{"compound": "gas-phase dissociation SnEtCl2⁻ → SnEtCl⁻ + Cl", "method": "ωB97M-V//ωB97X-D3(BJ)", "remark": "not checked against measurements", "D(0 K) [eV]": 4.47}
{"compound": "gas-phase reaction HfCl2(NH2)⁻ → HfCl(NH2)⁻ + Cl", "method": "ωB97M-V//ωB97X-D3(BJ)", "remark": "not checked against measurements", "D(0 K) [eV]": 5.43}
{"compound": "gas-phase fragmentation [TeH(CF3)]⁺ → [TeH]⁺ + CF3", "method": "ωB97M-V//ωB97X-D3(BJ)", "remark": "not checked against measurements", "D(0 K) [eV]": 2.03}
{"compound": "gas-phase dissociation RuEt(CO)2⁺ → Ru(CO)2 + C2H5⁺", "method": "ωB97M-V//ωB97X-D3(BJ)", "remark": "not checked against measurements", "D(0 K) [eV]": 3.63}
{"compound": "gas-phase bond cleavage in SnHBr⁻ yielding SnH + Br⁻", "method": "ωB97M-V//ωB97X-D3(BJ)", "remark": "not checked against measurements", "D(0 K) [eV]": 1.47}
{"compound": "breakup of free Cr(OH)2⁺ into the OH⁺ fragment ion and its neutral partner Cr(OH)", "method": "ωB97M-V//ωB97X-D3(BJ)", "remark": "not checked against measurements", "D(0 K) [eV]": 8.97}
{"compound": "gas-phase reaction BH2⁻ → BH⁻ + H", "method": "ωB97M-V//ωB97X-D3(BJ)", "remark": "not checked against measurements; a ground state's spin is unsure", "D(0 K) [eV]": 3.59}
{"compound": "the gas-phase dissociation SnH3(OH)⁺ → SnH3 + OH⁺", "method": "ωB97M-V//ωB97X-D3(BJ)", "remark": "not checked against measurements", "D(0 K) [eV]": 6.56}
{"compound": "gas-phase dissociation NbF5(C2H4)⁺ (in loosely held pieces) → NbF5⁺ + C2H4", "method": "ωB97M-V//ωB97X-D3(BJ)", "remark": "not checked against measurements; DFT may falsely share the charge between the ion's pieces", "D(0 K) [eV]": 3.52}
{"compound": "the gas-phase dissociation NiCl2(AsH3)⁺ → NiCl(AsH3)⁺ + Cl", "method": "ωB97M-V//ωB97X-D3(BJ)", "remark": "not checked against measurements", "D(0 K) [eV]": 1.91}
{"compound": "gas-phase bond cleavage in GeCl3⁻ yielding GeCl2 + Cl⁻", "method": "ωB97M-V//ωB97X-D3(BJ)", "remark": "not checked against measurements", "D(0 K) [eV]": 2.17}
{"compound": "ReCl4 + Cl⁺ dissociation channel of isolated ReCl5⁺", "method": "ωB97M-V//ωB97X-D3(BJ)", "remark": "not checked against measurements", "D(0 K) [eV]": 5.89}
{"compound": "gas-phase dissociation Zn(NHMe)2⁺ → Zn(NHMe)⁺ + NHMe", "method": "ωB97M-V//ωB97X-D3(BJ)", "remark": "not checked against measurements; a ground state's spin is unsure", "D(0 K) [eV]": 3.06}
{"compound": "the gas-phase dissociation HfCl4(CO)⁺ → HfCl3(CO)⁺ + Cl", "method": "ωB97M-V//ωB97X-D3(BJ)", "remark": "not checked against measurements", "D(0 K) [eV]": 1.22}
{"compound": "the gas-phase dissociation CH2FCH2⁻ (in loosely held pieces) → CH2FCH + H⁻", "system": "parent molecule: 2-fluoroethyl radical", "method": "ωB97M-V//ωB97X-D3(BJ)", "remark": "not checked against measurements; a ground state's spin is unsure", "D(0 K) [eV]": 5.68}
{"compound": "the gas-phase dissociation MoO2Cl(OH)⁻ → MoOCl(OH)⁻ + O", "method": "ωB97M-V//ωB97X-D3(BJ)", "remark": "not checked against measurements; unsure, as CCSD(T) disagrees", "D(0 K) [eV]": 6.52}